- MnRhPtAl [F-43m], on the lattice of MnCoPtAl: MACE-MPA-0 (machine-learned potential) lowest optical phonon at the zone centre (negative if imaginary) 165.4 cm⁻¹
- Cu2Ir [#12]: r2SCAN lowest optical phonon at the zone centre (negative if imaginary) 83.96 cm⁻¹